First-principles data

## MoS$_{2}$ (0001) [P6$_{3}$/mmc] on a PtP$_{2}$ (110) [Pa$\bar{3}$] substrate
r2SCAN+rVV10 results
work of separation: 0.33 J/m²
shortest distance across: 2.25 Å
interface dipole: -0.10 eV